crystal & symmetry & theory & result \\
\hline
CdSr$_2$Si$_2$O$_7$ & P$\bar{4}$2$_1$m & SevenNet-l3i5 (machine-learned potential) & elastic constant C44 22.39 GPa; highest zone-centre vibration of the computed cell 974.8 cm⁻¹; Poisson's ratio (Hill average) 0.326; longitudinal speed of sound in a polycrystal 5.181 km/s; transverse speed of sound in a polycrystal 2.633 km/s; elastic Debye temperature 353.3 K \\
Hf2NiPtGe2 & P-4m2 & PET-OMat-S (machine-learned potential) & elastic constant C44 77.81 GPa; highest zone-centre vibration of the computed cell 242.8 cm⁻¹ \\